{"compound": "a-InGaZnO4 at a low density of 4.75 g/cm³", "system": "Zn atom (bonded to 4 O at 1.95 to 2.12 Å), defect-free, quenched sample 6", "method": "HSE06 on r²SCAN geometries", "remark": "such values missed their lab check; a learned potential made the glass", "quadrupole coupling C_Q of ⁶⁷Zn [MHz]": 26.6}
{"compound": "wurtzite cadmium selenide", "system": "indium-on-cadmium substitution", "method": "HSE06 + a hydrogenic model with r²SCAN's band mass", "remark": "spin-orbit coupling matters here, and is left out; this method missed its lab check", "transition level above valence band (+1/0) [eV]": 1.57, "transition level below conduction band (+1/0) [eV]": 0.02}
{"compound": "gas-phase dissociation Hdmpd → dmpd + H", "system": "parent molecule: 2,4-dimethyl-1,3-pentadiene, dmpd: 2,4-dimethylpentadienyl radical", "method": "ωB97M-V//ωB97X-D3(BJ)", "remark": "not checked against measurements", "bond dissociation energy at 0 K [eV]": 3.56}
{"compound": "antipolar orthorhombic (Pbca) HfO2 with Mg on 9.38% of the cation sites and compensating vacancies on 4.69% of the O sites", "system": "stress-free, one quasi-random Hf29Mg3O61 cell", "method": "DFT (PBEsol)", "remark": "not checked against measurements", "calculated band gap (counting any defect levels) [eV]": 4.1}
{"compound": "non-crystalline HfO2 with 6.7 surface OH groups per square nanometer", "system": "reaction O-H* + Ru(EtCp)2 → O-Ru(EtCp)* + EtCpH (Ru(EtCp)2 = bis(ethylcyclopentadienyl)ruthenium) at a full inhibitor layer of acetic acid (bound by AcOH + OH* → C2H3O2* + H2O; 6.7 per nm²), less one molecule per cell,, 1.19 nm² cell", "method": "rev-vdW-DF2//r²SCAN+rVV10", "remark": "not checked against measurements; a surface atom is drawn up, over an unknown barrier; an unconfirmed saddle; one patch of a glass that a learned potential made", "transition-state energy (relative to the separated reactants) [eV]": 1.97, "activation barrier (from the adsorbed state) [eV]": 2.57, "shift of the transition-state energy by the inhibitor (inhibited less uninhibited surface, each at its best site) [eV]": 1.15}
{"compound": "gaseous VOF⁻", "system": "quartet, anion of: fluorooxovanadium", "method": "r²SCAN-D4//ωB97X-D3(BJ)", "remark": "the doublet is spin-contaminated, so the true gap may differ much", "electronic energy of the doublet relative to the quartet [eV]": 0.46}
{"compound": "methyl-terminated amorphous SiO2 with residual OH (2.8 Si-CH3 and 1.4 OH per nm²), a model of SiOCH", "system": "reaction O-H* + Si2H6 → O-SiH2(SiH3)* + H2, 1.45 nm² cell, gas at 10 Pa", "method": "transition-state theory on optB88-vdW//r²SCAN+rVV10", "remark": "not checked against measurements; one patch of a glass that a learned potential made; the slab may have a lower form", "log10 of the rate constant of desorption of the gaseous product in s⁻¹ (250 °C)": 12.6}
{"compound": "adsorbed CHC(O)CHCO on Co(0001)", "method": "RPBE//rev-vdW-DF2", "remark": "the same calculation in rev-vdW-DF2 missed its lab check", "formation energy (against CH4(g), H2O(g) and H2(g)) [eV]": 7.83}
{"compound": "clean strained-Ge (001) surface (2×1, +1.5% in-plane strain)", "system": "reaction BH3(g) → BH2* + H* (dissociative adsorption) at the two atoms of one dimer (bare Ge and bare Ge), 2.64 nm² cell", "method": "r²SCAN+rVV10", "remark": "not checked against measurements", "adsorption energy before reaction (negative if bound) [eV]": -1.50}
{"compound": "the gas-phase reaction TiCp2HMe → TiCp2 + CH4", "method": "ωB97M-V//PBE0-D3(BJ)", "remark": "not checked against measurements; the products need a change of spin", "activation enthalpy at 298 K (one step) [kJ/mol]": 59.4, "Gibbs energy of activation at 298 K and 1 bar (one step) [kJ/mol]": 62, "Gibbs energy of activation at 500 K and 1 bar (one step) [kJ/mol]": 64, "Gibbs energy of activation at 700 K and 1 bar (one step) [kJ/mol]": 67}
{"compound": "In-Ga-Zn oxide (amorphous, 1:3:2 metal atomic ratio)", "system": "Zn atom (bonded to 5 O; 2.40 Å from the defect) at interstitial H (charge +1; as a hydroxyl; nearest metals Zn at 2.4 Å, In at 2.5 Å, In at 2.8 Å, Ga at 2.9 Å and Zn at 2.9 Å)", "method": "HSE06 on r²SCAN geometries", "remark": "such values missed their lab check; a learned potential made the glass", "quadrupole coupling C_Q of ⁶⁷Zn [MHz]": -23.9}
{"compound": "reaction W((CH3)3CN)* + O* → W(CH3C(CH2)(CH3)N)* + OH* on W(110)", "method": "rev-vdW-DF2", "remark": "this method puts whole depositions too far uphill; a bond is so stretched that an adsorbate may be little more than its pieces; a ligand is bound by another atom than usual", "reaction energy (each species adsorbed separately) [eV]": 1.08}
{"compound": "clean TiN(100) slab", "system": "surface Ti atom (bonded to 5 N, and to O of the adsorbate; 0.1 Å above the adsorbate-free surface's top heavy atom) beside intact adsorbed benzaldehyde, coverage 0.86 per nm²", "method": "PBEsol ΔSCF on r²SCAN+rVV10 geometries", "remark": "its lab check passed, but had no case like this; its calibration, in a metal, may not carry over", "core-level Ti 2p3/2 binding energy (from the Fermi level, calibrated to one measured line) [eV]": 455.36}
{"compound": "F-terminated Si0.5Ge0.5(100)-(2×1) surface with one F per dimer atom", "system": "etch step (*Ge)2(*GeF)SiF + F(g) → (*Ge)2SiF2 + *GeF• (F• breaking the Si-Ge dimer bond, from the Si side), at a site where one Si atom starts bonded to F at 1.59, Ge at 2.38, Ge at 2.39, Ge at 2.46 Å, 1.22 nm² cell", "method": "r²SCAN+rVV10", "remark": "this method missed its lab check on barriers; no saddle was found; one random arrangement of the alloy; semilocal DFT tends to lower or remove radicals' barriers", "activation barrier (from the start of the path) [eV]": 0.00}
{"compound": "bimolecular gas-phase insertion step SiF2 + NbCl5 → Nb(SiClF2)Cl4", "method": "PW6B95-D3(BJ)//ωB97X-D3(BJ)", "remark": "the same calculation in ωB97M-V missed its lab check on transition metals' reaction enthalpies", "reaction enthalpy at 298 K [kJ/mol]": -134.6}
{"compound": "clean (0001) surface of ruthenium", "system": "N atom (in H3NSi3; bonded to 3 Si, and to Ru of the surface) of reacted trisilylamine (split into H6NSi3 (on Ru) and 3 × H (on Ru)), coverage 0.99 per nm²", "method": "RPBE ΔSCF on r²SCAN+rVV10 geometries", "remark": "not checked against measurements; other products may be lower", "core-level N 1s binding-energy shift (relative to N bonded to 3 Si in gaseous SiH3(NSi2H6), after adding the adsorbate-free surface's work function) [eV]": -1.66}
{"compound": "the gas-phase reaction RhBr2 → RhBr + Br", "method": "PBE0-D3(BJ)", "remark": "not checked against measurements; spin-orbit coupling is treated only roughly", "bond dissociation enthalpy at 298 K [kJ/mol]": 258.5, "reaction entropy at 298 K and 1 bar [J/(mol K)]": 123}
{"compound": "diamond cubic Si", "space_group": "Fd-3m", "system": "Se on Si's site next to interstitial O, charge +2, atom: Se with 4 Si at 2.43 to 2.53 Å and 1 O at 2.92 Å, part of the defect", "method": "PBEsol ΔSCF on r²SCAN geometries", "remark": "such values missed their lab check, which had only other elements; one k-point can split like atoms by about 0.3 eV; less sure, as charge may have moved towards the hole", "core-level Se 3d binding-energy shift (relative to Se on Si's site at charge 0) [eV]": 1.13}
{"compound": "B(OEt)3 adsorbed on bare Cu(111)", "system": "coverage 0.67 per nm², intact", "method": "r²SCAN+rVV10", "deformation energy of the surface [eV]": 0.00, "deformation energy of the adsorbate [eV]": 0.06, "interaction energy of the deformed adsorbate and surface [eV]": -1.16, "nonlocal dispersion term of the adsorption energy [eV]": -0.70}
{"compound": "SiO2 on Si0.75Ge0.25(001) strained to Si", "system": "Ge atom (bonded to 3 Si at 2.39 to 2.46 Å and 1 Ge at 2.49 Å; 0.5 Å into the Si0.75Ge0.25 from the interface) in a stack", "method": "HSE06 ΔSCF", "remark": "atoms' shifts narrowly missed their lab check; one small model of the interface; the alloy is an ordered stand-in", "core-level Ge 2p binding-energy shift (relative to the mean line inside the Si0.75Ge0.25) [eV]": 0.13}
{"compound": "gas-phase dissociative electron attachment e⁻ + NMe2 → NMe + CH3⁻", "system": "parent molecule: dimethylaminyl radical", "method": "ωB97M-V//ωB97X-D3(BJ)", "remark": "not checked against measurements", "thermochemical threshold energy at 0 K [eV]": 3.03}
{"compound": "SiMe3(NHSiMe3) adsorbed on bare MgO(100)", "system": "coverage 0.71 per nm², intact", "method": "r²SCAN+rVV10", "remark": "not checked against measurements", "adsorption energy (negative if bound) [eV]": -0.73}
{"compound": "gas-phase dissociative electron attachment e⁻ + ZnEt(SMe) → ZnEt⁻ + SMe", "method": "ωB97M-V//ωB97X-D3(BJ)", "remark": "not checked against measurements", "thermochemical threshold energy at 0 K [eV]": 2.55}
{"compound": "Si-terminated NiSi2(111) surface with one Si atom at 4.6 Å depth replaced by Sn", "method": "rev-vdW-DF2", "remark": "this method missed its lab check on pure metals", "substitution energy (Sn taken from solid α-Sn, Si returned to solid Si) [eV]": 1.18}
{"compound": "H-covered 4H-SiC(0001) with bilayer steps, apart from the reacting sites", "system": "reaction NH3(g) → NH2* + H* (dissociative adsorption) at two neighbouring atoms of a step's edge (bare C and bare C), 2.62 nm² cell", "method": "r²SCAN+rVV10", "length of the new N-C bond in the product [Å]": 1.50, "length of the new H-C bond in the product [Å]": 1.10}
{"compound": "gaseous WCl3", "system": "10 Pa in 100 Pa of N2", "method": "unimolecular rate theory on r²SCAN-D4//PBE0-D3(BJ)", "remark": "the same calculation in ωB97M-V missed its lab check on main-group rates; a ground state's spin is unsure", "log10 of an upper bound on the total one-step unimolecular decomposition rate in s⁻¹ (100 °C)": -46.2, "log10 of an upper bound on the total one-step unimolecular decomposition rate in s⁻¹ (200 °C)": -33.7, "log10 of an upper bound on the total one-step unimolecular decomposition rate in s⁻¹ (300 °C)": -25.7, "log10 of an upper bound on the total one-step unimolecular decomposition rate in s⁻¹ (400 °C)": -20.1}
{"compound": "non-crystalline Al2O3 with 7.2 surface OH groups per square nanometer", "system": "H2 adsorbed on a full inhibitor layer of (diethylamino)trimethylsilane (bound by SiMe3(NEt2) + H* → SiC3H9* + C4H11N; 2.7 per nm²), 1.11 nm² cell", "method": "transition-state theory on optB88-vdW//r²SCAN+rVV10", "remark": "r2SCAN+rVV10 missed its lab check on layers' densities and losses; one patch of a glass that a learned potential made; the slab has a lower form", "log10 of the rate constant of molecular desorption in s⁻¹ (150 °C)": 12.9, "log10 of the rate constant of molecular desorption in s⁻¹ (250 °C)": 12.9, "log10 of the rate constant of molecular desorption in s⁻¹ (350 °C)": 12.9, "log10 of the rate constant of molecular desorption in s⁻¹ (450 °C)": 12.8}
{"compound": "gas-phase ion-pair formation e⁻ + Mg(NH2)(OtBu) → Mg(NH2)⁻ + OtBu⁺ (rearranged) + e⁻", "method": "B2GP-PLYP-D3(BJ)//ωB97X-D3(BJ)", "remark": "not checked against measurements", "thermochemical threshold energy at 0 K [eV]": 9.09}
{"compound": "amorphous In-Ga-O with In:Ga = 1:2", "system": "Ga atom (with a share of the trapped electrons; neighbours O at 1.86, 1.96, 2.01 and 2.14 Å; nearest metal In at 2.91 Å; 1.93 Å from the defect) at an O vacancy (charge 0; the missing O was bonded to 1 In and 3 Ga; nearest metals In at 1.8 Å, Ga at 1.9 Å, Ga at 2.3 Å, Ga at 2.3 Å and Ga at 3.2 Å)", "method": "r2SCAN meta-GGA", "remark": "such values missed their lab check; a learned potential made the glass", "quadrupole coupling C_Q of ⁷¹Ga [MHz]": -17.9, "field-gradient asymmetry η": 0.67}
{"compound": "a-Si3N4 with an areal density of 4.3 per nm² for NH2 and 4.3 per nm² for NH", "system": "tetrakis(dimethylamido)hafnium adsorbed on a full inhibitor layer of pivalic acid (bound by tBuCOOH + NH2* → C5H9O2* + NH3; 3.4 per nm²), 1.16 nm² cell", "method": "transition-state theory on optB88-vdW//r²SCAN+rVV10", "remark": "not checked against measurements; one patch of a glass that a learned potential made; the slab has a lower form; with estimated vibrations", "log10 of the rate constant of molecular desorption in s⁻¹ (150 °C)": 9.9, "log10 of the rate constant of molecular desorption in s⁻¹ (250 °C)": 11.7, "log10 of the rate constant of molecular desorption in s⁻¹ (350 °C)": 12.8}
{"compound": "hexagonal gallium(III) nitride", "system": "arsenic–hydrogen defect pair (As_N–H_i), net spin 1 μB at charge 0 and 0 μB at charge -1, in a metastable form at charge 0", "method": "r2SCAN meta-GGA", "remark": "one charge is never the lowest (negative U); such values missed their lab check", "emission width at 0 K (hole capture at charge -1) [eV]": 0.33}
{"compound": "aqueous ligand substitution [VO2(OH)2]⁻ + H2O2 → [VO(O2)(OH)2]⁻ + H2O", "system": "ligand, in any protonation state: peroxide", "method": "r²SCAN-D4/SMD//B3LYP-D4 with no outer waters", "remark": "not checked against measurements, and ωB97M-V/SMD's mean absolute error on binding constants is 8.1 log units", "log10 of the equilibrium constant at 25 °C": 6.9}